Computed values

With PBE+D3(BJ), we obtain for CdSn3O4 in P4mm an electron effective mass of 0.92 electron masses.